Calculations on K2NaAlH2F4 (I4/mmm) with DFT-HSE06 yield a calculated band gap of 7.4 eV.
With DFT-r2SCAN, we obtain for Sn3GeTe4 (R3m) a formation energy of -0.2 eV per atom.
Calculations on cubic La3Cu3Bi4 (I-43d) with r2SCAN+rVV10 yield a volume of 25 Å³ per atom.
With DFT-HSE06, we obtain for hexagonal ScHSe (P-6m2) (temperature: 300, grain: 20) a lattice thermal conductivity along c at 300 K by the Boltzmann equation in HSE06 of 19.61 W/(m K).
With DFT-r2SCAN, we obtain for MnB (I41/amd) a density of 6.50 g/cm³, an energy above competing phases of 12 meV/atom, a cohesive energy of 5.17 eV/atom and a states at Fermi level of 0.29 per eV per atom. Experiment gives MnB (Pnma) a density of 6.2 g/cm³ (288 K).
Calculations on orthorhombic VGe (Pnma) with DFT-r2SCAN yield a highest zone-centre line's slope with pressure of 4.64 cm⁻¹ per GPa, a highest zone-centre line's Grüneisen parameter of 1.78, a highest Raman-active line's slope with pressure of 4.64 cm⁻¹ per GPa, a least Grüneisen parameter of a zone-centre line above 50 cm⁻¹ of 0.82, a bulk modulus under hydrostatic pressure of 117 GPa and a highest vibration at Γ, without the longitudinal shift of 306 cm⁻¹.
With spin-polarised G0W0@r2SCAN (with PBEsol+U's spin-orbit coupling added), we obtain for tetragonal MnGe2O6 (P42/mnm) (start: r²SCAN) a band gap by G0W0 from r2SCAN with spin-orbit coupling of 3.29 eV, a splitting of the conduction edge between the spins by G0W0 from r2SCAN with spin-orbit coupling of 0.00 eV and a margin from the conduction edge up to the lowest empty d level by G0W0 from r2SCAN with spin-orbit coupling of 0.00 eV.
With DFT-r2SCAN, we obtain for monoclinic Nb3Mo2TcAl2 (C2) a formation energy of -0.3 eV per atom.
Calculations on rhombohedral GdLuO3 (R-3) with DFT-HSE06 yield a largest atomic moment of 6.86 μB, a magnetisation of 0.00 T and a lead of parallel spins over the best other order of -1 meV per magnetic atom.
With Meep, on r2SCAN+rVV10 with the gap of G0W0@r2SCAN, we obtain for chalcopyrite LiInTe2 (gap: G0W0, wavelength: 248, period: 100, width: 30, height: 150) a wire-grid extinction ratio at 248 nm of 45.0 dB and a wire-grid transmittance at 248 nm of 42 %.
Calculations on monoclinic SrNiO3 (C2/m) (temperature: 300) with r2SCAN+U+rVV10 yield a lattice thermal conductivity in its best direction at 300 K by the Boltzmann equation in r2SCAN+U of 3.57 W/(m K), a mean lattice thermal conductivity with one isotope of each element at 300 K by the Boltzmann equation in r2SCAN+U of 2.94 W/(m K), a share of the heat-carrying phonons' scattering that is by four-phonon collisions at 300 K by the Boltzmann equation in r2SCAN+U of 14.1 %, a free path beyond which half of the heat is carried at 300 K by the Boltzmann equation in r2SCAN+U of 18.9 nm, a lattice thermal conductivity along a at 300 K by the Boltzmann equation in r2SCAN+U of 2.68 W/(m K) and a lattice thermal conductivity along b at 300 K by the Boltzmann equation in r2SCAN+U of 2.55 W/(m K).
Calculations on orthorhombic LiSr2Ge6 (Amm2) with r2SCAN, for the best-conducting or the mean polarisation (remark: above a zero of ε1 at 4.26 eV that is too damped to count) yield an energy of the lowest plasmon for the best-conducting or the mean polarisation of 14.16 eV.